[DFT-PBEsol] orthorhombic KAgBr₂ (space group Pmmn), superlattice with a 2 + 2 repeat: mean distance from Ag to its 6 nearest neighbours = 2.922 Å